HSE06 gives InAg2AsS4 (C2, monoclinic) (remark: doubtful: the cells may differ in a second way, such as a distortion that only some of them made, so their differences needn't come from the stated change) a calculated E_g of 1.83 eV.
PBEsol gives PtAg2Ti (P4/mmm, tetragonal) an atomic volume of 16.1 Å³ per atom.
r2SCAN predicts that RhRb3O4 (I4/mmm, tetragonal) (uniaxial strain ∥ [100]: -3%) has a c of 7.384 Å, a mass density of 4.521 g/cm3, an avg. NN distance r_NN of 2.235 Å, a minimum distance from O to its nearest neighbors of 1.851 Å, a distance from oxygen to the furthest atom in its first coordination sphere of 1.851 Å and a mean ε_trans of 1.059 %.
PET-MAD-S 1.6 (machine-learned potential) gives GaNb4C2 (R-3m, rhombohedral) an atomic volume of 14.4 Å³ per atom.
PBEsol gives Ta2TiWCo8 (P-4m2) (at 8 GPa) an atomic volume of 11.6 Å³ per atom.
AM05 predicts that GaFeCr2 (F-43m, cubic) (remark: doubtful) has a calculated E_g of 0.00 eV.
r2SCAN gives Au2Li2Mg6Ba (Amm2, orthorhombic) a formation enthalpy of -0.31 eV atom⁻¹.
BEEF-vdW gives AlTa2HfC3 (R3m, rhombohedral) a DOS near E_F (about ±0.2 eV) of 0.532 states/eV per atom.
SCAN+rVV10 predicts that Li2InBS4 (I-4) has a calculated E_g of 3.54 eV.
mBEEF predicts that SnZnAg2Ba (Imm2, orthorhombic) has a DOS near E_F (about ±0.2 eV) of 0.331 states/eV per atom.
PBEsol predicts that PbHgMg4Se4Te2 (Cm, monoclinic) ((010)-plane biaxial strain: -1.5%) has a calculated min. direct gap of 1.375 eV.
PBEsol+D3(BJ) gives AuCsBr2I (I4/mmm, tetragonal) (remark: doubtful: this method may have relaxed the cell to another structure than the given one) a softest optical mode frequency at q = 0 (negative if unstable) of -85.02 cm⁻¹.
PET-OMat-S (machine-learned potential) gives Cr4Sn (I4/m) a stiffness matrix element C44 of 82.97 GPa, a Voigt-Reuss-Hill Poisson ratio ν_VRH of 0.337, a longitudinal sound speed in the polycrystalline material of 6.023 km s⁻¹, a polycrystalline transverse sound velocity of 2.985 km s⁻¹ and a θ_D from elastic constants of 422.6 K.
PBEsol gives MgTiF6 (P-31c) (-3% uniaxial strain along [0001]) an atomic volume of 12.3 Å³ per atom.
r2SCAN gives HfRb4Se4 (I-42m, tetragonal) ((001)-plane biaxial strain: +2.25%) a strain energy of 3.687 meV per atom and a mean in-plane normal stress in the tension-positive convention of 0.531 GPa.
PBEsol gives Ni4TiHf2Ge4 (Immm, orthorhombic) a DOS near E_F (about ±0.4 eV) of 0.450 states/eV per atom, a Hill shear modulus of 93.74 GPa, a Young's modulus (Voigt–Reuss–Hill average) of 238.3 GPa, a Voigt-Reuss-Hill Poisson ratio ν_VRH of 0.271, a longitudinal sound speed in the polycrystalline material of 5.495 km s⁻¹ and a polycrystalline transverse sound velocity of 3.079 km s⁻¹.
PBEsol predicts that pyrite-type GeN2 (Pa-3) has a median of the optical transition energies of 7.725 eV.
B3PW91 predicts that C10H4Cl2N4Se4 (P2_1/c, monoclinic) (keeping the C10H4Cl2N4S4 lattice) has a calculated min. direct gap of 2.525 eV.
rev-vdW-DF2 predicts that C6NH6Br3 (P2_1/m, monoclinic) ((001)-plane biaxial strain: -2%) (remark: doubtful) has an effective mass of electrons of 2.26 m₀.
MACE-MPA-0 (machine-learned potential) gives PtPd4RuSi3 (Amm2, orthorhombic) an atomic volume of 14.3 Å³ per atom.
optB88-vdW predicts that C7H4BrNS (P21) has a calculated min. direct gap of 2.611 eV.
MACE-MPA-0 (machine-learned potential) gives PuO (R-3m) (remark: doubtful) a bulk modulus K of 149 GPa.
r2SCAN gives Al5IrCoTa (P2, monoclinic) (Pmm2 ordering) a unit-cell parameter a of 3.634 Å, a b-axis lattice constant of 8.207 Å, a c of 3.824 Å, a mass density of 8.258 g/cm3 and an avg. NN distance r_NN of 2.594 Å.
CAM-B3LYP predicts that SO2 (P21) has a calculated E_g of 7.78 eV.